Calculated properties

Q: What does r2SCAN+rVV10 give for Cu₂MgBa₂ (No. 166)?
A: The Mg quadrupolar coupling magnitude is 13.3 MHz, the highest Mg NQR frequency is 3.98 MHz, the principal EFG component V_zz at the Cu site is 6.15 ×10²¹ V/m², the Cu quadrupolar coupling magnitude is 32.7 MHz and the highest Cu NQR frequency is 16.4 MHz.

Task: estimate the r2SCAN+SOC result for HfVPd6 (P4/mmm).
Answer: orbital moment of Hf for c-axis magnetisation -0.004 μ_B, orbital moment of V for c-axis magnetisation 0.003 μ_B, orbital magnetic moment of hafnium with spins along the a axis 0.001 μ_B and orbital magnetic moment of vanadium with spins along the a axis -0.017 μ_B

Q: What does r2SCAN+SOC give for Sc6MnP2 (P-62m)?
A: The magnetocrystalline anisotropy K is -0.027 MJ/m³ and the magnetocrystalline anisotropy (MCA) is -0.030 meV per magnetic atom.

Task: estimate the r2SCAN meta-GGA result for SnRhRuHf (No. 119).
Answer: ω_p 4.44 eV, r.m.s. Fermi speed 7.01 ×10⁵ m/s, product of electrical resistivity ρ and carrier mean free path λ 17.6 ×10⁻¹⁶ Ω m², ħω_p,min 1.49 eV, highest plasma frequency ω_p in any direction 7.39 eV and product of bulk resistivity and mean free path (ρ_0λ) along the optimal axis 6.33 ×10⁻¹⁶ Ω m²

Q: What does HSE06+SOC give for ordered Mg₀.₂Hg₀.₈S (No. 119)?
A: The Seebeck tensor component S_aa at 600 K without doping is -562 μV K⁻¹, the Seebeck tensor component S_aa at 900 K without doping is -366 μV K⁻¹, the undoped c-axis Seebeck coefficient at 600 K is -744 μV K⁻¹ and the undoped c-axis Seebeck coefficient at 900 K is -508 μV K⁻¹.

Task: estimate the r2SCAN+rVV10 with dielectric-dependent hybrid r2SCAN band edges result for the tetragonal ZnGeP₂(101)/tetragonal CuGaS₂(101) heterojunction, fit 2 (remark: this method missed its lab check).
Answer: barrier height for holes going from ZnGeP₂ to CuGaS₂ 0.45 eV and barrier height for electrons going from CuGaS₂ to ZnGeP₂ 0.04 eV

Task: estimate the r2SCAN with HSE06 band edges result for Tb substituting for Hf in Hf₃GeO₈ (No. 121) (Wyckoff 2a (0, 0, 0), at the chemical potential limit that most favors the defect).
Answer: formation energy (charge 0, Fermi level at VBM) 1.90 eV and formation energy (charge -1, Fermi level at VBM) 2.62 eV

Task: estimate the r2SCAN meta-GGA result for AgIrSc₄ (No. 216).
Answer: principal EFG component V_zz at the Ir site 23.8 ×10²¹ V/m², Ir quadrupolar asymmetry parameter η_Q 0.00, Ir quadrupolar coupling magnitude 469 MHz and highest Ir NQR frequency 234 MHz

Q: What does r2SCAN meta-GGA give for AuTh₂ (No. 140)?
A: The principal EFG component V_zz at the Au site is 6.17 ×10²¹ V/m² and the Au quadrupolar asymmetry parameter η_Q is 0.00.

Q: What does r2SCAN+rVV10 give for a HfSe₃/BiITe heterobilayer?
A: The potential step due to the interface dipole is -0.042 eV.

Q: What does r2SCAN meta-GGA give for a neutral Co vacancy defect in CoMn₂Ge (No. 44) (under cobalt-rich conditions)?
A: The defect formation energy is 0.6 eV.

Task: estimate the r2SCAN with HSE06 band edges result for interstitial Mg in MgBeS2 (I-42d) (in the growth that favours it most) (remark: further charges may be stable).
Answer: formation energy (charge +2, Fermi level at VBM) -2.38 eV, formation energy (charge +1, Fermi level at VBM) 0.82 eV and formation energy (charge 0, Fermi level at VBM) 4.30 eV